Simulation summary

Crystal  Space group  Case  Method  Remark  Result
Sc$_6$Sb$_3$AsSe$_2$  C2/m, #12  -  PBEsol  -  volume 22 A^3/atom
Zr$_3$NbO  Pm-3m, #221  S$_{O}$, 1 in 8  r²SCAN  -  a 4.527 Å; average distance from the dopant site to its 6 nearest neighbors 2.383 Å; volume change per atom 2.748 %
Cd8SSe2Te5  Pmm2  -  HSE06  -  computed maximum gap around the Fermi energy 1.195 eV; computed energy separation between the highest filled and lowest empty states 1.195 eV
(010)-oriented NbCuTe$_2$ surface  P2$_1$/m, #11  3.8 Å film  PBEsol  -  density of states within about 0.2 eV of the Fermi energy 0.918 states/eV per atom
HfMoN$_2$  P-6m2, #187  neutral N$_{Hf}$, 32-atom cell  HSE06  -  density of states within about 0.4 eV of the Fermi energy 0.384 states/eV per atom
TiHf2TaSe8  C2/m  P substituting for Se (next to 1 Hf and 2 Ta), 1 in 24  LDA  doubtful: it includes the strain energy of another functional's geometry  ΔE$_{sub}$ 0.9 eV
IrRh$_2$Co$_2$Ni$_3$  Fmmm, #69  -  PBEsol  -  volume 12 A^3/atom
SnGeS2Se2  P21/m  -  HISS  -  computed direct gap E$_g$,dir 1.339 eV; direction-averaged hole mass m$_h$ (harmonic mean) 0.560 m0